Calculated properties

Crystal & Space group & System & Method & Result & measured \\
\hline
HfTe2 & - & sheet & GGA-PBEsol & a-axis lattice constant 3.870 Å; thickness d from the bottommost to the topmost atom 3.565 Å & - \\
ordered Sr$_{0.5}$Ca$_{0.5}$H$_2$ & Pmn2$_1$, No. 31 & - & GGA-PBE & a-axis lattice constant 3.727 Å; lattice parameter b 6.137 Å; length of lattice vector c 7.033 Å; mass per unit volume 2.720 g/cm3; ⟨d$_{NN}$⟩ 2.359 Å; minimum interatomic distance 2.261 Å & - \\
cubic ZrP$_2$O$_7$ & Pa-3, No. 205 & - & GGA-PBE & a-axis lattice constant 8.524 Å & a = 8.2 Å (K6_1) \\
Mo3InSe3 & P63/m & - & DFT-LDA & a-axis lattice constant 8.602 Å; length of lattice vector c 4.451 Å & a = 8.851 Å \\
PdNiGeSi & Pmn21 & - & GGA-PBE & a-axis lattice constant 3.360 Å; lattice parameter b 5.711 Å; length of lattice vector c 6.032 Å; mass per unit volume 7.628 g/cm3; ⟨d$_{NN}$⟩ 2.407 Å; minimum interatomic distance 2.358 Å & - \\
Th-Ir-Cd compound ThIrCd & P-62m, No. 189 & - & r2SCAN meta-GGA & a-axis lattice constant 7.569 Å; length of lattice vector c 4.056 Å; mass per unit volume 13.29 g/cm3; ⟨d$_{NN}$⟩ 2.890 Å; mean separation ⟨d⟩ between thorium and its 11 closest neighbors 3.223 Å & - \\
ordered Ge$_{0.75}$Si$_{0.25}$ & P3m1, No. 156 & substitutional gallium impurity at the silicon site (site 1 of 2), substituted fraction x = 1/8 & GGA-PBEsol & a-axis lattice constant 3.967 Å; length of lattice vector c 13.05 Å; avg. dopant–NN distance (4 neighbors) 2.427 Å; volume change per atom 0.443 % & - \\
zinc-blende ZnS & - & substitutional bromine impurity at the sulfur site, Br doping level: 6.25% & GGA-PBEsol & a-axis lattice constant 5.411 Å; avg. dopant–NN distance (4 neighbors) 2.630 Å; volume change per atom 3.155 % & - \\